Computed values

compound & space group & case & method & remark & specific surface energy [J/m2] \\
\hline
CoLaNiP$_{2}$ & I$\bar{4}$m2 & (100) surface, slab thickness = 7.6 Å & HSE06 & doubtful: it includes the strain energy of another functional's geometry & 1.4 \\
At$_{3}$CsK$_{2}$ & P$\bar{3}$m1 & (10$\bar{1}$0) surface, slab thickness = 4.5 Å & HSE06 & - & 0.2 \\
ZrCuGa & P-6m2 & (11-20) surface, 4.1 Å film & HSE06 & doubtful: it includes the strain energy of another functional's geometry & 1.8 \\
CsHg$_{2}$InSe$_{4}$ & I222 & (001) surface, slab thickness = 13.8 Å & r2SCAN+D3(BJ)-ATM+SOC & doubtful: it includes the strain energy of another functional's geometry & 0.2 \\